| crystal | space group | case | method | remark | result |
|---|---|---|---|---|---|
| Zr-Au-In compound Zr₂Au₂In | P4/mbm | - | r²SCAN | - | cell parameter a 7.487 Å; c-axis lattice parameter 3.677 Å |
| gas-phase reaction Hf(N(CH3)2)3Cp + SiH(NH2)3 → HfH(N(CH3)2)2Cp + Si(NH2)3(N(CH3)2) | - | second reactant: a molecular model of a hydride on nitride; surface modeled: silicon nitride | PBE0-D3(BJ)//ωB97X-D3(BJ) | not checked against measurements | H(TS) − ΣH(isolated starting reactants) at 298 K for step 2 of 2 on the singlet path 24.5 kJ mol⁻¹ |
| amorphous Ta2O5 with 4.7 OH per nm² | - | reaction O-H* + Ru(acac)3 → O-Ru(acac)2* + Hacac (Ru(acac)3 = tris(acetylacetonato)ruthenium), 1.27 nm² cell, gas at 10 Pa | transition-state theory on r²SCAN+rVV10 | this method missed its lab check on sticking probabilities; crowded by its periodic images; one patch of a glass that a learned potential made; the slab has a lower form | lg(r_net / s⁻¹) per site, competing pathways excluded, T = 150 °C -6.7; lg(r_net / s⁻¹) per site, competing pathways excluded, T = 250 °C -3.1; lg(r_net / s⁻¹) per site, competing pathways excluded, T = 350 °C -3.1; lg(r_net / s⁻¹) per site, competing pathways excluded, T = 450 °C -3.2 |
| 2H-moly disulfide | - | Cl substituting for S | G0W0@r²SCAN + r²SCAN+rVV10 relaxation energies | not converged with the cell's size; not checked against measurements | (+1/0) defect level above the top of the valence band 0.92 eV |
| displacement of H₂O from neutral [SnF₂(H₂O)] by F⁻ in water to give the [SnF₃]⁻ anion | - | - | r²SCAN-D4/SMD//B3LYP-D4 with 12 explicit outer waters | the same calculation in ωB97M-V/SMD missed its lab check; the method's mean absolute error on like measurements is 1.9 log units | log10 K_assoc at T = 25 °C 1.1 |
| the fourth transition state in the aqueous cleavage of the Ge-O bond of GeF3-OSiH3 (a cluster model of SiGe's oxide) by HCl | - | 3 further explicit waters, etchant at 1 mol/L, its parts already together, associative path; at this point: H transfer | B3LYP-D4/C-PCM | - | Ge–O distance to the leaving group 2.072 Å; imaginary-mode frequency ν_i (magnitude) 509 cm-1 |
| aqueous reaction HF + H16OSi10 (SMILES O[SiH]1[SiH]2[SiH2][SiH]3[SiH2][SiH]([SiH2]2)[SiH2][SiH]1[SiH2]3) → H17FOSi10 (SMILES O[SiH](F)[SiH]1[SiH2][SiH]2[SiH2][SiH2][SiH2][SiH]([SiH2]2)[SiH2]1) | - | 1 molar in pure water, molecules treated as undissociated, explicit solvent omitted | LC-ωPBE-D3(BJ)/SMD//B3LYP-D4 | checked against only a few measurements; the continuum hydrates HF too weakly | reaction Gibbs energy Δ_rG at 25 °C -76.8 kJ mol⁻¹ |
| Co(CH3C(O)CHC(CH2)O)(acac) adsorbed on Co/Si-terminated CoSi(100) | - | acac: acetylacetonate | r²SCAN+rVV10//rev-vdW-DF2 | the same calculation in rev-vdW-DF2 missed its lab check; the energy of spin polarization is rev-vdW-DF2's; the slab's lower magnetic state isn't used | ΔE_form (ref. Co(s), CH₄(g), H₂O(g), H₂(g)) 10.03 eV |
| Ru(0001), with a quarter layer of O in hcp hollows (2×2) | - | surface Ru atom (bonded to O and 9 Ru, and to Zr of the adsorbate; 1.2 Å below the adsorbate-free surface's top heavy atom) beside intact adsorbed ZrCl4, coverage 0.99 per nm² | PBEsol ΔSCF on r²SCAN+rVV10 geometries | its lab check passed, but had no case like this | Ru 3d5/2 binding energy (referenced to the Fermi level, calibrated to one measured line) 279.74 eV; Ru 3d5/2 BE shift from the substrate signal -0.25 eV |
| cubic strontium titanium trioxide | Pm3̄m | Na substituting for Ti | r²SCAN with HSE06 band edges | a further charge may be stable | most positive stable charge state 0.00 e; lower end of the stable charge-state range -3 e |
| one tantalum atom incorporated on the titanium sublattice of C54-type TiSi₂ at 1.0 Å below the silicon-terminated (111) face | - | cell edges a₀ < b₀ < c₀ | rev-vdW-DF2 | this method missed its lab check on pure metals; the clean surface is partly reconstructed | E_f(Ta_Ti) with respect to solid Ta and Ti 0.50 eV; segregation energy relative to the equivalent site 4.7 Å below the surface (negative if this site is favored) 0.18 eV |
| amorphous TiO₂ with 4.1 OH/nm² | - | HfCl4 adsorbed on a full inhibitor layer of acetic acid (bound by AcOH + OH* → C2H3O2* + H2O; 4.1 per nm²), less one molecule per cell,, in-plane cell area 1.46 nm² | transition-state theory on r²SCAN+rVV10 | not checked against measurements; one patch of a glass that a learned potential made; with estimated vibrations | Arrhenius E_a for molecular desorption at 250 °C 1.20 eV; log10 of the attempt frequency for molecular desorption in s⁻¹ at 250 °C 17.4; base-10 logarithm of the rate constant for desorption of the intact molecule in s⁻¹ at 150 °C 3.0; base-10 logarithm of the rate constant for desorption of the intact molecule in s⁻¹ at 250 °C 5.8; base-10 logarithm of the rate constant for desorption of the intact molecule in s⁻¹ at 350 °C 7.6 |